According to HSE06 on r2SCAN geometries, a Ga atom (bonded to 4 O; 3.46 Å from the defect) at interstitial H (charge -1; as H on metal; nearest metals Zn at 1.7 Å, Zn at 1.7 Å, Ga at 2.8 Å, Zn at 3.4 Å and Ga at 3.5 Å) in non-crystalline InGaZnO4 (remark: such values missed their lab check; a learned potential made the glass; usually not the lowest form at this charge; includes a lasting rearrangement of the glass) has a nuclear quadrupole coupling constant C_Q of ⁷¹Ga of -18.1 MHz.